Calculated properties

single interstitial W atom in a-GeS2, q = 0, mean over supercells by r2SCAN (remark: not checked against measurements; a learned potential made the glass; a saddle is unconfirmed; the guest binds to a flaw of the glass in some cells; a lower path may be missing) => barrier to migrate 10 Å from its lowest site 4.76 eV
adsorbate-free Co (0001) facet, W atom (in Cl4W; bonded to 4 Cl, and to 5 Co of the surface) of reacted WCl6 (split into Cl4W (on Co) and 2 × Cl (on Co)), areal coverage of 1.19 per square nanometer by RPBE ΔSCF on r²SCAN+rVV10 geometries (remark: not checked against measurements; other products may be lower; about the mean of a spin-split line; less sure for a transition metal in a compound) => core-level W 4f7/2 binding-energy shift (relative to W bonded to 6 Cl in gaseous WCl6, after adding the adsorbate-free surface's work function) -5.82 eV
first intermediate of Si–Ge bond scission in Si(GeH3)(OH)2-GeH3 (SiGe cluster model) by aqueous HF2⁻, 1 further explicit water, etchant at 1 mol/L, associative path; at this point: adduct by ωB97M-V/SMD//B3LYP-D4 => Si-Ge Wiberg bond order (bond to the leaving group) 0.89, intrinsic atomic orbital charge on the central Si 1.22 e, intrinsic atomic orbital charge on the leaving Ge 0.13 e, Si-F Wiberg bond order (new bond) 0.43
Si-substituted GaP (F-43m, P-site dopant fraction 6.25%, dopant concentration 1.5×10²¹ cm⁻³), periodically repeated neutral dopants, lattice constants fixed at the undoped r2SCAN values, no SOC by r2SCAN (remark: not checked against measurements) => shift of the valence band edge on doping (aligned at the host's cores) 0.267 eV, spectral weight kept by the valence band edge 89 %, share of the valence band edge on Si 8.1 %, shift of the conduction band edge on doping (aligned at the host's cores) 0.077 eV, spectral weight kept by the conduction band edge 99 %, share of the conduction band edge on Si 1.3 %
polar orthorhombic HfO2 with Sn substituting for 6.25% of the cations, film orientation (111), biaxial strain 0%, one Hf30Sn2O64 SQS, switching path: uniform, via Pbcm, oxygen through the cation planes by r²SCAN+rVV10 => volume per cation site (at the transition state) 32.51 Å³, computed band gap (at the transition state) 4.45 eV
freestanding anatase (I41/amd) TiO2 (101) slab with 6 cation layers, 2×1 cell, bare, 2 Lu on Ti sites and 1 O vacancy per 39 Å² cell, dopants in the outermost cation layer by one-shot HSE06 on r²SCAN+rVV10 orbitals and geometries (remark: not checked against measurements; the k-mesh can miss a band edge; 4f levels left out) => ionisation energy (face near the dopants) 7.34 eV, ionisation energy (far face) 8.39 eV
4H-SiC (P63mc), B on Si's site next to Mg on Si's site, on the quasi-cubic site of Si and the quasi-cubic site of Si, net spin 3 μB at charge 0 and 2 μB at charge -1, in a metastable form at charge -1 by DD-r²SCAN (remark: the spin is unsure; such values missed their lab check) => relaxation energy (charge 0, from the geometry of charge -1) 0.30 eV, Huang Rhys factor (charge 0, from the geometry of charge -1) 4.6, effective phonon energy (charge 0, along the 0/-1 configuration coordinate) 55 meV, relaxation energy (charge -1, from the geometry of charge 0) 0.31 eV, Huang Rhys factor (charge -1, from the geometry of charge 0) 4.3, effective phonon energy (charge -1, along the 0/-1 configuration coordinate) 63 meV
HfO2 (hafnium oxide), Hf knock-on, monoclinic P2_1/c baddeleyite structure with a < b < c and β = 99°, CN = 7 (O), 192-atom cell, 0 K, knock-on direction [-0.66 0.46 -1], 10° off aiming at a bonded neighbour, line of flight 0.4 Å from the O atom 2.2 Å in front, one MD trajectory after a 61.6 eV recoil by HSE06 on r²SCAN geometries (remark: not checked against measurements) => energy stored in the relaxed damage 13.10 eV